Formula; Space group; Method; Result
full-Heusler Fe2NbAl; Fm-3m; DFT (r2SCAN); volume 13 Å³ per atom
Ga2 O7 Th2; Fd-3m; DFT (r2SCAN); static permittivity 27